Calculated properties

## cation-anion co-doped m-HfO2 (P21/c), Al on 6.25% of cation sites, H on 3.12% of anion sites, stress-free, one quasi-random Hf30Al2O62H2 cell
HSE06 on r2SCAN+rVV10 geometries results
remark: not checked against measurements
calculated energy band gap (counting any defect levels): 5.4 eV

## clean Ta(110) single-crystal surface, ordered monolayer of the carboxylic acid C12H22O2 (R-COOH → RCOO* + ½ H2, R = undec-10-enyl), 3.72 molecules per nm², 2 per cell
r2SCAN+rVV10 on rev-vdW-DF2 geometries results
remark: this kind of calculation missed its lab check; such changes were mostly too negative; a carboxylate has bent over, and binds through its carbon too
work function difference (coated minus uncoated): -1.28 eV

## sinoite (Si2N2O), Cr(Si), charge -1, spin 3/2, about C1 symmetry, nucleus: Si with 1 O at 1.63 Å and 3 N at 1.67 to 1.74 Å, 3.06 Å from the atom with the most spin
DD-PBE0 on HSE06 geometries results
remark: the isotropic part lacks core polarization
²⁹Si isotropic hyperfine coupling constant: -7.19 MHz
anisotropic ²⁹Si hyperfine constant b (A∥ = a + 2b): -0.79 MHz

## amorphous SiO2 with 4.1 F per nm², etch step (*O)2SiF2 + HF(g) → (*O)SiF3 + *OH (HF breaking the Si-O back bond; once the site has reacted with 1 HF), at the Si that starts bonded to F at 1.56, F at 1.57, O at 1.60 and O at 1.60 Å, whose 1.60 Å bond breaks, 1.45 nm² cell
r2SCAN+rVV10 results
remark: one patch of a glass that a learned potential made; one site of one small amorphous model; the surface is metastable, as it has a lower form
length of the newly formed Si–F bond in the product: 1.57 Å
length of the newly formed O–H bond in the product: 0.97 Å

## β-Si3N4 (P63/m), Ti(Si)–Si(N) pair, charge 0, spin 1/2, on the N site with 3 Si at a mean 1.73 Å, about Cs symmetry, nucleus: Si with 4 N at 1.71 to 1.75 Å, 3.48 Å from the atom with the most spin, mean of 2 alike
PBEsol on HSE06 geometries results
Voronoi spin population of the atom: 0.004 electrons

## Ge dangling bond back-bonded to three O atoms near the GeO2/Ge(001) interface, 3.7 Å into the amorphous GeO2 from interface 2, total charge 0, reaction: Ge-H + NH3 → Ge-NH2 + H2
RPBE results
remark: one path at one site in one model; the bonds that change differ from those named; not checked against measurements
initial-state energy relative to the isolated neutral passivated site and gas-phase NH3: 0.75 eV

## gaseous Ru(acac)2(NH2)2(CO), acac: acetylacetonate
ωB97X-D3(BJ) results
remark: a species has a lower, rearranged form
dipole moment: 3.96 D

## 2H-WS2, H(i)–Cl(S) pair, 2H polytype, at the measured lattice, charge 0, Cs symmetry, local vibrational mode: the 3rd highest of 6, a bend or wag of H across its bonds to W and Cl
r2SCAN results
harmonic frequency shift on replacing the defect's hydrogen with deuterium: -162.5 cm^-1
harmonic H/D frequency ratio with the defect's H replaced by D: 1.335

## gaseous CoCp(PMe3), name: (cyclopentadienyl)(trimethylphosphine)cobalt
r2SCAN-D4//ωB97X-D3(BJ) results
remark: not checked against measurements; more diffuse functions might bind the anion more; the ion is at best metastable
VDE (anion): 0.42 eV

## Si3Ge (P-4m2) with a substitutional As concentration of 1.9×10²⁰/cm³ (0.521% of Si lattice sites), ordered alloy, periodic array of neutral dopants, site beside 2 Si and 2 Ge, at the undoped r2SCAN lattice, site symmetry mm2, no spin-orbit coupling
TASK on r2SCAN geometries results
remark: the same calculation in HSE06 missed its lab check; another form is close in energy, and other methods may prefer it
calculated carrier-induced bandgap shift at matched electron density (undoped host, uniform neutralising background): -0.008 eV

## Rh(CH2CHCH2)* on Si-terminated RhSi(011) (MnP prototype, b < a < c) at a preadsorbed Cl coverage of 6.3 nm⁻², 1.58 nm² cell
optB88-vdW//rev-vdW-DF2 results
remark: the same calculation in rev-vdW-DF2 missed its lab check on clean surfaces
formation energy E_f with respect to solid rhodium and gaseous CH4 and H2: 2.11 eV
ΔΔE_ads vs. clean surface (positive = weaker binding): 0.05 eV

## O_i in the interface region of Al2O3 on Ga-terminated GaAs(001), 0.7 Å into the GaAs from interface 2, the lower cation-terminated (001) face of GaAs against Al2O3, bonded to 4 Al at charge 0, bonded to 2 Al at charge -2
r2SCAN results
remark: one site in one model; shallow levels aren't counted; the defect moves or rebonds away from this site; its depth differs with its charge
stable charge state at the VBM of GaAs: 0.00 e
stable charge q at the GaAs conduction-band edge Fermi level position: -2 e

## polar orthorhombic (Pca21) HfO2 with Sc on 6.25% of the cation sites and compensating vacancies on 1.56% of the O sites, clamped to the polar phase's (001) plane at +3% biaxial strain, in its own lowest orientation, one quasi-random Hf30Sc2O63 cell
r2SCAN results
remark: not checked against measurements
total energy difference with respect to the Pca2_1 ferroelectric film: -26.6 meV per formula unit

## N2H4* → 2 NH2* on F-precovered Mo(321) (10.8 F/nm²), 1.11 nm² cell
rev-vdW-DF2 results
N–N distance at the transition state (breaking bond): 1.93 Å
magnitude of the TS imaginary frequency with the slab atoms held fixed: 505 cm^-1
transition-state net Bader charge of the adsorbate: -0.15 e
E_ZPE(TS) − E_ZPE(IS): -0.13 eV

## amorphous In-Zn oxide (In:Zn = 5:1), O atom (neighbours In at 2.12 Å (which has 6 O), In at 2.19 Å (5 O), In at 2.27 Å (6 O)), defect-free, quenched sample 4, 1 eV broadening, energy scale calibrated to ZnO's measured peak
r2SCAN with half a core hole results
remark: such values missed their lab check; a learned potential made the glass
O K-edge XANES onset energy at σ = 0.25 Mb: 530.52 eV
intensity-weighted mean energy of the O K-edge absorption (528–548 eV): 537.84 eV
E_peak (O K-edge XAS, peak 1 of 2): 532.6 eV
O K-edge NEXAFS peak energy (2nd peak out of 2): 538.2 eV

## Si dangling bond backed by two Si and one Ge near the interface of the HfO2/SiO2 stack on Si0.5Ge0.5(001) strained to Si, 0.6 Å into the Si0.5Ge0.5 from interface 4, the lower (001) face of Si0.5Ge0.5 against SiO2, total charge +1, reaction: Si-H + H on an anion → bare Si + H2
HISS results
remark: one path at one site in one model; the reactants have a lower arrangement; the same calculation in HSE06 missed its lab check
E_IS relative to isolated DB⁰ + H2(g) + h⁺ at the Si0.5Ge0.5 VBM: -0.49 eV

## reaction AlI3* → AlI2* + I* on Al-terminated γ-TiAl(110) precovered with 17.5 Al per nm², 1.37 nm² cell
rev-vdW-DF2 results
remark: this method missed its lab check on clean surfaces' barriers
energy barrier for the surface reaction from the adsorbed initial state: 0.18 eV
TS energy vs. gas-phase reactant: -1.62 eV

## NH-covered Ir(100), 1.19 nm² cell
RPBE//rev-vdW-DF2 results
remark: lies above a mixture of thinner and denser layers in rev-vdW-DF2
E_form per adsorbate (mean, 11.8 nm⁻², reference states NH3(g), H2(g)): 0.87 eV

## zinc-blende InP (F-43m), interstitial Pt, neutral, 1e20 defects/cm³
PBEsol (partly with r2SCAN force constants) + T-matrix and Boltzmann transport results
remark: the same calculation in r2SCAN missed its lab check; from a small supercell, whose images affect the defect strongly; rough, as an atom is too loosely held to be harmonic
mean defect scattering rate of 0.5 THz phonons: 3.9 ns⁻¹
mean defect scattering rate of 1 THz phonons: 33 ns⁻¹
mean defect scattering rate of 1.5 THz phonons: 76 ns⁻¹
mean defect scattering rate of 2 THz phonons: 86 ns⁻¹
mean defect scattering rate of 3 THz phonons: 74 ns⁻¹

## amorphous Ga-Zn oxide (Ga:Zn = 5:1), O atom (bonded to 3 Ga; 3.26 Å from the defect) at an O vacancy holding two H (charge 0; as two H on metals; the missing O was bonded to 3 Ga; nearest metals Ga at 1.7 Å, Ga at 1.9 Å, Ga at 2.3 Å, Ga at 3.3 Å and Ga at 3.4 Å)
r2SCAN results
remark: not checked against measurements; a learned potential made the glass; with the core hole its sign may differ
O 1s BE shift (initial state only) vs. mean O BE of the defect-free film: 0.81 eV
defect-induced initial-state shift in the O 1s binding energy of the same atom: 0.02 eV

## OH-terminated m-HfO2(-111) (terminal OH: 2.3 nm⁻², bridging OH: 2.3 nm⁻²), N atom (in C12H30N4W; bonded to C and W) of reacted W(NtBu)2(NMe2)2 (turned into C12H31N4OW (with OH from the slab, on Hf and O)), coverage 0.57 per nm²
r2SCAN+rVV10 results
remark: other products may be lower
r(N-C): 1.44 Å
r(N-W): 1.75 Å
z − z(top heavy atom of the adsorbate-free surface): 2.7 Å

## Al(iPrNC(CH3)NiPr)(C2H5) on Al-terminated NiAl(100), iPr-amd: N,N'-diisopropylacetamidinate
rev-vdW-DF2 results
remark: this method missed its lab check
formation energy relative to Al(s), CH4(g), NH3(g) and H2(g): 4.60 eV

## GaN, Au(i), charge 0, spin 1/2, about C1 symmetry, nucleus: N with 4 Ga at 1.91 to 1.97 Å, 1.91 Å from the atom with the most spin
HSE06 results
principal component of A(¹⁴N) with the smallest absolute value: 27.0 MHz
principal component of A(¹⁴N) with the second-largest magnitude: 27.2 MHz
largest-magnitude principal value of the ¹⁴N hyperfine tensor: 40.1 MHz
part of the ¹⁴N hyperfine constant a_iso due to core-electron spin polarization: -3.81 MHz

## hydrogenated amorphous silicon carbide (SiC:H) with 42% H (modelled as Si40C44H60), reaction Si-CH3 + CH3OH → Si-OCH3 + CH4 of one molecule with one Si-CH3 bond, at one 1.87 Å bond picked for a low transition state, with the attacked Si bonded to 1 H and 3 C, and the leaving C to 3 H and 1 Si at angles of 107°, 112° and 114° to the bond
transition-state theory on r2SCAN+rVV10 results
remark: not checked against measurements; the glass is a bond-switching model; may be several orders of magnitude too high; no tunnelling or back reaction
log10(k/s⁻¹) at 25 °C, with the molecule already next to the bond: -15.2
reaction rate per bond at 25 °C in equilibrium with a gas reservoir at 1 bar (log10 of the value in s⁻¹): -23.2